When orthorhombic CuBiO2 [Pma2, orthorhombic] is calculated with r2SCAN+D3(BJ) (remark: doubtful), the hole conductivity effective mass (directional harmonic mean) is 2.070 m_e.
When GeAsS3 [C2/m] is calculated with rev-vdW-DF2, the hole conductivity effective mass (directional harmonic mean) is 1.163 m_e and the median ħω of optical transitions is 3.718 eV.